First-principles data

Crystal	Symmetry	Functional	Density of electronic states g(E) within roughly 0.2 eV on either side of the Fermi level [states/eV per atom]
monoclinic Mo4TaSc	C2/m	OFR2	0.754